- hexagonal ZnO (P63mc) with B substituting for 6.25% of the Zn atoms (2.6×10²¹ cm⁻³), neutral dopants in a periodic supercell, undoped r2SCAN lattice parameters, without SOC: r²SCAN (remark: the same calculation in HSE06 missed its lab check; the Fermi level is uncertain) Fermi level position with respect to the valence band edge (EF − Ev) 2.620 eV, increase in the optical gap ΔEg,opt 1.618 eV
- InGaZnO4:H (R3m, 2.78% substitution on the O site, [H] = 1.4×10²¹ cm⁻³), crystal with Ga and Zn in separate layers, periodic array of neutral dopants, site beside 1 Ga and 3 Zn, at the undoped r2SCAN lattice, site symmetry m, no spin-orbit coupling: LAK on r2SCAN geometries (remark: the same calculation in HSE06 missed its lab check) Fermi level position with respect to the valence band edge (EF − Ev) 3.382 eV, increase in the optical gap ΔEg,opt 1.415 eV, m*_opt (electrons) 0.518 m₀, bare plasma energy 1.91 eV
- InAs (space group F-43m) doped with 5.6×10²⁰ cm⁻³ Se occupying 3.12% of the As sublattice, regular array of uncharged dopant atoms, r2SCAN+rVV10-optimized cell of the undoped host, spin-orbit effects omitted: HSE06 on r2SCAN geometries (remark: this method missed its lab check; the sampled k-points may miss some valleys) Fermi level position with respect to the valence band edge (EF − Ev) 1.731 eV, increase in the optical gap ΔEg,opt 1.459 eV, m*_opt (electrons) 0.232 m₀, bare plasma energy 1.82 eV
- O-site-doped In2O3 (Ia-3) with [H]/([H] + [O]) = 2.08% (9.5×10²⁰ cm⁻³), neutral dopants in a periodic supercell, undoped r2SCAN lattice parameters, without SOC: TASK on r2SCAN geometries (remark: the same calculation in HSE06 missed its lab check) Fermi level position with respect to the valence band edge (EF − Ev) 3.784 eV, increase in the optical gap ΔEg,opt 1.130 eV, m*_opt (electrons) 0.445 m₀, bare plasma energy 1.72 eV
- SnO2 (tetragonal, P42/mnm) with 6.25% W occupancy of the Sn site (1.7×10²¹ cm⁻³), neutral dopants in a periodic supercell, undoped r2SCAN lattice parameters, without SOC: r²SCAN (remark: the same calculation in HSE06 missed its lab check; dopant states pin the Fermi level, so the carrier count is an estimate) Fermi level position with respect to the valence band edge (EF − Ev) 3.033 eV, increase in the optical gap ΔEg,opt 1.411 eV
- Si:Sb (Fd-3m, [Sb] = 9.2×10²⁰ cm⁻³, 1.85% of Si sites), neutral dopants in a periodic supercell, undoped r2SCAN lattice parameters, without SOC: HSE06 on r2SCAN geometries (remark: this method missed its lab check) Fermi level position with respect to the valence band edge (EF − Ev) 1.376 eV, m*_opt (electrons) 0.353 m₀, bare plasma energy 1.89 eV
- C2/m β-Ga2O3 with 2.78% H-for-O substitution (1.6×10²¹ dopants per cm³), neutral impurity under periodic boundary conditions, site surrounded by 3 Ga (1 being tetrahedral), site-symmetry group m (Cs), cell held at the undoped r2SCAN lattice, without spin-orbit coupling: r²SCAN (remark: the same calculation in HSE06 missed its lab check; another form is close in energy, and other methods may prefer it; the Fermi level is uncertain) Fermi level position with respect to the valence band edge (EF − Ev) 4.239 eV, increase in the optical gap ΔEg,opt 1.287 eV
- P6₃mc phase of ZnO with 2.08% of its zinc atoms replaced by aluminum (8.8×10²⁰ cm⁻³), neutral dopants in a periodic supercell, undoped r2SCAN lattice parameters, without SOC: LAK on r2SCAN geometries (remark: the same calculation in HSE06 missed its lab check) Fermi level position with respect to the valence band edge (EF − Ev) 2.483 eV, increase in the optical gap ΔEg,opt 1.136 eV, m*_opt (electrons) 0.439 m₀, bare plasma energy 1.66 eV
- Si (Fd-3m) with Bi on 1.85% of the Si sites (9.2×10²⁰ cm⁻³), periodic array of neutral dopants, at the undoped r2SCAN lattice, no spin-orbit coupling: HSE06 on r2SCAN geometries (remark: this method missed its lab check) Fermi level position with respect to the valence band edge (EF − Ev) 1.329 eV, m*_opt (electrons) 0.356 m₀, bare plasma energy 1.89 eV
- 4H polytype of SiC (P6₃mc) with arsenic substituted for 2.08% of its carbon atoms (1.0×10²¹ dopants per cm³), neutral dopant in a periodic supercell, hexagonal site with 4 Si neighbors, undoped r2SCAN lattice parameters, 3m site symmetry, without SOC: TASK on r2SCAN geometries (remark: the same calculation in HSE06 missed its lab check; another form is close in energy, and other methods may prefer it; the Fermi level is uncertain) Fermi level position with respect to the valence band edge (EF − Ev) 3.168 eV
- hexagonal ZnO (P63mc) with Y substituting for 2.78% of the Zn atoms (1.2×10²¹ cm⁻³), neutral dopants in a periodic supercell, undoped r2SCAN lattice parameters, without SOC: r²SCAN (remark: the same calculation in HSE06 missed its lab check) Fermi level position with respect to the valence band edge (EF − Ev) 2.461 eV, increase in the optical gap ΔEg,opt 1.366 eV, m*_opt (electrons) 0.470 m₀, bare plasma energy 1.86 eV
- P6₃mc phase of GaN with 1.39% of its nitrogen atoms replaced by selenium (6.1×10²⁰ cm⁻³), neutral dopants in a periodic supercell, undoped r2SCAN lattice parameters, without SOC: TASK on r2SCAN geometries (remark: the same calculation in HSE06 missed its lab check) Fermi level position with respect to the valence band edge (EF − Ev) 3.899 eV, increase in the optical gap ΔEg,opt 1.044 eV, m*_opt (electrons) 0.365 m₀, bare plasma energy 1.52 eV
- SiGe (space group F-43m) doped with 7.3×10²⁰ cm⁻³ P occupying 3.12% of the Ge sublattice, non-SOC calculation, ordered alloy host at its undoped r2SCAN lattice constants, periodic neutral impurity array: LAK on r2SCAN geometries (remark: the same calculation in HSE06 missed its lab check) Fermi level position with respect to the valence band edge (EF − Ev) 1.307 eV, m*_opt (electrons) 0.398 m₀, bare plasma energy 1.59 eV
- hexagonal ZnO (P63mc) with B substituting for 2.78% of the Zn atoms (1.2×10²¹ cm⁻³), neutral dopants in a periodic supercell, undoped r2SCAN lattice parameters, without SOC: HSE06 on r2SCAN geometries (remark: this method missed its lab check) Fermi level position with respect to the valence band edge (EF − Ev) 3.531 eV, increase in the optical gap ΔEg,opt 1.162 eV, m*_opt (electrons) 0.447 m₀, bare plasma energy 1.90 eV
- hexagonal ZnO (P63mc) with Mo substituting for 6.25% of the Zn atoms (2.6×10²¹ cm⁻³), neutral dopants in a periodic supercell, undoped r2SCAN lattice parameters, without SOC: TASK on r2SCAN geometries (remark: the same calculation in HSE06 missed its lab check; the band is ill-defined, so it's taken as rigid; dopant states pin the Fermi level, so the carrier count is an estimate) Fermi level position with respect to the valence band edge (EF − Ev) 3.489 eV, increase in the optical gap ΔEg,opt 1.586 eV
- SiGe (space group F-43m) doped with 8.7×10²⁰ cm⁻³ P occupying 3.7% of the Ge sublattice, non-SOC calculation, ordered alloy host at its undoped r2SCAN lattice constants, periodic neutral impurity array: TASK on r2SCAN geometries (remark: the same calculation in HSE06 missed its lab check; the Fermi level is uncertain) Fermi level position with respect to the valence band edge (EF − Ev) 1.320 eV
- Si:As (Fd-3m, [As] = 9.2×10²⁰ cm⁻³, 1.85% of Si sites), neutral dopants in a periodic supercell, undoped r2SCAN lattice parameters, without SOC: r²SCAN (remark: the same calculation in HSE06 missed its lab check; the Fermi level is uncertain) Fermi level position with respect to the valence band edge (EF − Ev) 1.030 eV
- hexagonal ZnO (P63mc) with Sc substituting for 6.25% of the Zn atoms (2.6×10²¹ cm⁻³), neutral dopants in a periodic supercell, undoped r2SCAN lattice parameters, without SOC: TASK on r2SCAN geometries (remark: the same calculation in HSE06 missed its lab check) Fermi level position with respect to the valence band edge (EF − Ev) 3.687 eV, increase in the optical gap ΔEg,opt 1.856 eV, m*_opt (electrons) 0.566 m₀, bare plasma energy 2.54 eV
- Si:Bi (Fd-3m, [Bi] = 3.9×10²⁰ cm⁻³, 0.781% of Si sites), neutral dopants in a periodic supercell, undoped r2SCAN lattice parameters, without SOC: TASK on r2SCAN geometries (remark: the same calculation in HSE06 missed its lab check) Fermi level position with respect to the valence band edge (EF − Ev) 1.135 eV, m*_opt (electrons) 0.322 m₀, bare plasma energy 1.29 eV
- P6₃mc phase of GaN with 2.08% of its nitrogen atoms replaced by tellurium (9.2×10²⁰ cm⁻³), neutral dopants in a periodic supercell, undoped r2SCAN lattice parameters, without SOC: TASK on r2SCAN geometries (remark: the same calculation in HSE06 missed its lab check) Fermi level position with respect to the valence band edge (EF − Ev) 3.944 eV, increase in the optical gap ΔEg,opt 1.123 eV, m*_opt (electrons) 0.418 m₀, bare plasma energy 1.74 eV
- InGaZnO4:Ta (R3m, 25% substitution on the In site, [Ta] = 3.1×10²¹ cm⁻³), periodically doped crystal, Ga and Zn segregated by layer, neutral dopants, cell held at the pristine r2SCAN size and shape, no spin-orbit interaction: HSE06 on r2SCAN geometries (remark: this method missed its lab check; the Fermi level is uncertain) Fermi level position with respect to the valence band edge (EF − Ev) 4.724 eV, increase in the optical gap ΔEg,opt 1.734 eV
- 3C-SiC (F-43m) containing 1.8×10²¹ cm⁻³ of substitutional As_Si (3.7% of the Si sublattice), neutral dopants in a periodic supercell, undoped r2SCAN lattice parameters, without SOC: r²SCAN (remark: the same calculation in HSE06 missed its lab check) Fermi level position with respect to the valence band edge (EF − Ev) 2.409 eV, m*_opt (electrons) 0.386 m₀, bare plasma energy 2.53 eV
- InGaZnO4:Hf (R3m, 25% substitution on the Ga site, [Hf] = 3.1×10²¹ cm⁻³), periodically doped crystal, Ga and Zn segregated by layer, neutral dopants, cell held at the pristine r2SCAN size and shape, no spin-orbit interaction: HSE06 on r2SCAN geometries (remark: this method missed its lab check; the Fermi level is uncertain) Fermi level position with respect to the valence band edge (EF − Ev) 4.953 eV, increase in the optical gap ΔEg,opt 1.964 eV